DFT-r2SCAN run on Ba4Tl3InAs4 (space group Cm) (remark: doubtful) finished: me* = 0.72 m₀